BeHgZn3Se5 in C2, C2 order with 50% unlike pairs | PBEsol (remark: doubtful: it relaxed to a cell whose proportions differ from the given one's by over 8%) | energy relative to the Imm2 order with 40% unlike pairs -0.423 meV/atom
intermetallic Sr2PtLi in R3m, no. 160 | PET-MAD-S 1.6 (machine-learned potential) | volume 32.9 Å³ per atom
UPO in P4/nmm, no. 129 | r²SCAN (remark: doubtful) | elastic constant C13 68.85 GPa | elastic constant C33 281.4 GPa | elastic constant C44 94.56 GPa | Poisson's ratio (Hill average) 0.241 | longitudinal speed of sound in a polycrystal 4.756 km/s | transverse speed of sound in a polycrystal 2.778 km/s
GeS2 in P4_2/nmc, no. 137, at 1 GPa | HSE06+D3 | theoretical band gap 2.43 eV [measured: GeS2 (phase not stated) at ambient pressure: band gap 3.4 eV]
UPtGa in P-62m | HSE06 | volume 19.8 Å³ per atom
CuAgHgSiSe2Te2 in C2, no. 5 | PET-OMat-S (machine-learned potential) | bulk modulus 45 GPa
potassium rhodium fluoride KRhF6 in R-3, no. 148 | BEEF-vdW | net magnetic moment 0.25 μB per atom
indium tin telluride In2SnTe in Pmn2_1, no. 31 | AM05 | density of states within about 0.2 eV of the Fermi level 0.084 states/eV per atom